Calculated properties

At the PBE level, InScSi2O7 [C2, monoclinic] shows a formation energy from the elements of -2.7 eV/atom.

According to PBE+U, Dy2NiRuO6 double perovskite has a formation energy from the elements of -2.7 eV/atom.